Computed values

Formula & System & Functional & Remark & Result \\
\hline
N-vacancy defect near the interface between Si₃N₄ and Si(001) & at a depth of 0.2 Å in amorphous Si₃N₄ from interface 2, 3-fold coordinated by Si & TASK & one site in one model; a nearby site is lower; a lower state of another sort isn't counted; the same calculation in HSE06 missed its lab check & effective correlation energy U (charge +2) -0.35 eV; effective correlation energy U (charge +1) 1.03 eV; effective correlation energy U (charge 0) 0.03 eV \\
interstitial O near the interface of amorphous Al2O3 on amorphous InGaZnO4 & 0.5 Å into the amorphous InGaZnO4 from interface 1, bonded to 1 O at charge +2, bonded to 2 Ga + 1 Zn at charge -2 & HSE06 & one site in one model; this method missed its lab check & effective correlation energy U (charge +1) 0.20 eV \\
N occupying the oxygen site in amorphous 4:2:3 In-Ga-Zn oxide & O site originally coordinated by Ga (1.85 Å) and two In (2.09 and 2.14 Å) & HSE06 & a learned potential made the glass; not checked against measurements, and a related check on crystals missed; a single hole may be bound too weakly; one site in one model; includes a lasting rearrangement of the glass & effective correlation energy U 0.77 eV \\
O vacancy near the nitrided SiO₂/4H-SiC interface (polar faces) & interface 1: nitrided SiO₂/4H-SiC(0001), Si face, depth into amorphous SiO₂: 5.5 Å, site coordination: 2 Si & TASK & one site in one model; not converged with the cell's size; the same calculation in HSE06 missed its lab check & effective correlation energy U (charge +1) -1.63 eV \\